{"formula": "gaseous NI3", "case": "name: nitrogen triiodide", "xc": "ωB97X-D3(BJ)", "zero-point energy [eV]": 0.129}
{"formula": "gaseous SF⁺", "case": "triplet, cation of: sulfur monofluoride", "xc": "ωB97X-D3(BJ)", "zero-point energy [eV]": 0.066, "harmonic wavenumber [cm-1]": 1061}
{"formula": "gaseous PMe2(iPr)", "case": "name: isopropyldimethylphosphine", "xc": "ωB97X-D3(BJ)", "zero-point energy [eV]": 4.653}
{"formula": "gaseous GaClI2⁻", "case": "doublet, anion of: chlorodiiodogallium", "xc": "ωB97X-D3(BJ)", "zero-point energy [eV]": 0.061}
{"formula": "gaseous GeCl(OH)⁺", "case": "doublet, cation of: chloro(hydroxo)germanium", "xc": "ωB97X-D3(BJ)", "zero-point energy [eV]": 0.399}
{"formula": "gaseous GeCl⁺", "case": "singlet, cation of: chlorogermylidyne radical", "xc": "ωB97X-D3(BJ)", "zero-point energy [eV]": 0.033, "harmonic wavenumber [cm-1]": 526}
{"formula": "gaseous Y(EtCp)⁻", "case": "doublet, anion of: (ethylcyclopentadienyl)yttrium", "xc": "ωB97X-D3(BJ)", "zero-point energy [eV]": 3.776}
{"formula": "gaseous GaOF⁺", "case": "doublet, cation of: fluorooxogallium", "xc": "ωB97X-D3(BJ)", "zero-point energy [eV]": 0.120}
{"formula": "gaseous ClCO⁺", "case": "singlet, cation of: chloroformyl radical", "xc": "ωB97X-D3(BJ)", "zero-point energy [eV]": 0.261}
{"formula": "gaseous NbF2Cl", "case": "name: chlorodifluoroniobium", "xc": "ωB97X-D3(BJ)", "zero-point energy [eV]": 0.134}
{"formula": "gaseous CBr3⁺", "case": "singlet, cation of: tribromomethyl radical", "xc": "ωB97X-D3(BJ)", "zero-point energy [eV]": 0.187}
{"formula": "gaseous GaEt3⁺", "case": "doublet, cation of: triethylgallium (TEGa)", "xc": "ωB97X-D3(BJ)", "zero-point energy [eV]": 5.280}
{"formula": "gaseous Rh(chd)⁻", "case": "triplet, anion of: (1,3-cyclohexadiene)rhodium", "xc": "ωB97X-D3(BJ)", "zero-point energy [eV]": 3.336}
{"formula": "gaseous CoHCl", "case": "name: chlorohydridocobalt", "xc": "ωB97X-D3(BJ)", "zero-point energy [eV]": 0.180}
{"formula": "gaseous RhClBr", "case": "name: bromochlororhodium", "xc": "ωB97X-D3(BJ)", "zero-point energy [eV]": 0.049}
{"formula": "gaseous GeCl3(NCO)⁻", "case": "doublet, anion of: trichloro(isocyanato)germane", "xc": "ωB97X-D3(BJ)", "zero-point energy [eV]": 0.447, "highest harmonic wavenumber [cm-1]": 2331}